First-principles data

MACE-MPA-0 (machine-learned potential) gives Cd2HgZn2Se5 (R3m) (remark: without LO-TO splitting) a highest zone-center phonon frequency of 211 cm-1.
HSE gives Sr$_{2}$YSbO$_{6}$ (R-3) a lattice constant a of 5.860 Å, a lattice constant c of 14.14 Å, a density of 5.707 g/cm³, a mean distance to the nearest neighbour of 2.115 Å and a shortest distance between two atoms of 1.982 Å.